First-principles data

We ran GW (G0W0 from PBE) on rhombohedral PbTiO₃ (R3m, no. 160) (remark: doubtful: the step to a band edge, which was taken from another method's bands, may not hold here) and found that its theoretical E_g is 3.62 eV.
When trigonal Cd₂SSe (P3m1, no. 156) is calculated with MS2, the electron effective mass m* is 0.11 m_e.
When In4TeSe2S (Fmm2) (-3% biaxial strain in the (001) plane) is calculated with PBE, the volume per atom is 29.0 A^3/atom.
We ran PBEsol on ReMoO6 (P4/mmm) (-1% biaxial strain in the (001) plane) and found that its density of electronic states g(E) within roughly 0.2 eV on either side of the Fermi level is 0.157 states/eV per atom, its strain energy E_s is 6.115 meV per atom and its average in-plane stress (tensile positive) is -7.039 GPa.
When a sheet of WTe₂ is calculated with r2SCAN, the conduction band minimum below the vacuum level is 3.74 eV.
We ran PBEsol on trigonal HfTi₂Mo₃N₆ (P3m1, no. 156) ((0001) biaxial strain, ε = +0.8%) and found that its density of electronic states g(E) within roughly 0.4 eV on either side of the Fermi level is 0.405 states/eV per atom, its strain energy E_s is 2.249 meV per atom and its average in-plane stress (tensile positive) is 4.597 GPa.
When alpha-TiNBr ((001) biaxial strain, ε = -1.5%) is calculated with LDA, the min. optical phonon freq. at Γ (imag. as negative) is 74.33 cm^-1.
As measured, SrCl2 (Fm-3m) has a band gap of 7.5 eV. We ran GW (G0W0 from PBE) on fluorite-type SrCl₂ and found that its theoretical lowest direct band-gap energy E_dir is 7.897 eV.